Simulation summary

r²SCAN+rVV10 gives HfCp(NMe2)3 adsorbed on bare TiN(111), ending in Ti (coverage 0.68 per nm², intact) (remark: partly dissociated, with a bond stretched by over 18%; may include a change of the slab's magnetic state; the slab's magnetism is unchecked; the slab's magnetism is probably much exaggerated; at best metastable, as a reacted form is lower in r2SCAN+rVV10) a d_min(Hf_ads-Ti_surf) of 2.90 Å, a d_min(N_ads-Ti_surf) of 2.25 Å, a d_min(H_ads-Ti_surf) of 2.20 Å, a largest change in d(Hf–C) from the free to the adsorbed molecule of 2.293 Å and a largest Δd(C-C) on adsorption of 0.154 Å.